Computed values

formula; symmetry; system; method; result
palladium; -; -; PW91; "DOS near E_F (about ±0.2 eV) 2.099 states/eV per atom; average Fermi velocity 2.938 10⁵ m/s"
WSeO6; Pmma; -; GGA-PBE; "lattice parameter a 7.424 Å; b-axis lattice constant 7.350 Å; cell parameter along the c axis 4.257 Å; density 5.130 g/cm^3; mean nearest-neighbor separation 1.779 Å"
RhRu; C2, monoclinic; at 12 GPa; GGA-PBEsol; DOS near E_F (about ±0.2 eV) 0.891 states/eV per atom
MoW2O9; P-3m1, trigonal; +3% (0001) biaxial strain, out-of-plane dimension fixed; HSE06@PBE; theoretical electronic band gap 1.82 eV